1. RhW, film with its surfaces parallel to the (110) planes, film thickness ~8 Å, {100}-oriented with respect to the parent cubic axes: PBEsol mean density of states in a window of roughly ±0.2 eV centred on EF 0.996 states/eV per atom
2. MgLu2TiO6 (P21/c), (010) surface, 11.1 Å film: HSE06 ionisation energy 7.09 eV
3. Mn8CN (Fm-3m, #225): BEEF-vdW (remark: doubtful) mixing energy relative to Mn4N and Mn4C in the Pm-3m structure -2.927 meV atom⁻¹
4. Cu2NiCo (P3m1, #156), neutral copper vacancy defect (v_Cu) (next to 3 Co and 9 Cu), supercell size: 36 atoms, reference: pure elements: r2SCAN+rVV10 (remark: doubtful: it includes the strain energy of another functional's geometry) formation energy 1.36 eV
5. rock-salt ZrC (Fm-3m, #225): r2SCAN+SOC mean density of states in a window of roughly ±0.4 eV centred on EF 0.135 states/eV per atom
6. SrY2Ni4Ga2 (C2/m), (010) surface, 8.1 Å film: PBEsol mean density of states in a window of roughly ±0.2 eV centred on EF 0.873 states/eV per atom
7. wurtzite-stannite ZnAg2GeS4, (010) face, 13.9 Å thick film: PBEsol theoretical direct band gap 0.951 eV [lab value: bulk ZnAg2GeS4 (tetragonal, I-42m): band gap = 2.5 eV]
8. ordered Ba3.5Sr0.5PdAu3 (Fmm2, #42): PBEsol mean density of states in a window of roughly ±0.4 eV centred on EF 0.625 states/eV per atom, mixing energy relative to Sr4PdAu3 and Ba4PdAu3 in the Pmm2 structure 2.502 meV atom⁻¹